## a-Si<sub>3</sub>N<sub>4</sub> with 4.3 NH<sub>2</sub>/nm² and 4.3 NH/nm², reaction N-H* + Hf(OtBu)4 → N-Hf(OtBu)3* + tBuOH (Hf(OtBu)4 = tetrakis(tert-butoxo)hafnium) at a full inhibitor layer of acetylacetone (enol) (bound by Hacac + NH2* → C5H7O2* + NH3; 3.4 per nm²), less one molecule per cell,, A = 1.16 nm², P = 10 Pa
transition-state theory on r2SCAN+rVV10 results
remark: not checked against measurements; a higher saddle may lie on the way; crowded by its periodic images; its edge-sharing tetrahedra may be unusually reactive; one patch of a glass that a learned potential made; the slab has a lower form; with estimated vibrations
Arrhenius activation energy referenced to the adsorbed state at 250 °C: 4.01 eV
lg(A/s⁻¹) for the forward reaction of the adsorbed reactant, T = 250 °C: 13.1
log10 of the rate constant from the adsorbed state in s⁻¹ at 250 °C: -25.6

## amorphous SiO<sub>2</sub> surface bearing 4.1 OH groups per nm², reaction O-H* + MoCl5 → O-MoCl4* + HCl at a full inhibitor layer of CF3COOH (bound by CF3COOH + OH* → C2O2F3* + H2O; 3.4 per nm²), less one molecule per cell,, A = 1.45 nm², P = 10 Pa
transition-state theory on optB88-vdW//r2SCAN+rVV10 results
remark: not checked against measurements; one patch of a glass that a learned potential made; the slab has a lower form; with estimated vibrations
Arrhenius activation energy referenced to the adsorbed state at 400 °C: 0.95 eV
log10 of the rate constant from the adsorbed state in s⁻¹ at 400 °C: 4.7
log10 of the rate constant of the reverse reaction in s⁻¹ at 400 °C: 8.8
log10 of the fraction of impinging molecules that react at 400 °C: -6.2